Simulation summary

Task: estimate the HSE06 result for a (0 0 1) slab of monoclinic I4InNa (P2_1/c) (I termination above I and Na, from the bulk band edges).
Answer: IP 6.86 eV